Calculated properties

With hybrid DFT (HSE06), we obtain for substitutional Ga on an Si site near the amorphous SiO2/amorphous InGaZnO4 interface (1.3 Å into the amorphous SiO2 from interface 1, at a site bonded to 4 O) (remark: one site in one model; a metastable level; this method missed its lab check) a defect level (0/-1) above EV of a-InGaZnO4 of 0.65 eV, an E_CBM(a-InGaZnO4) − ε(0/-1) of 1.97 eV, a defect level (0/-1) above EV of a-SiO2 of 1.12 eV and an E_CBM(a-SiO2) − ε(0/-1) of 6.36 eV.